## trigonal Al3NiPt [No. 156], at 16 GPa
TPSS results
volume: 14 Å³ per atom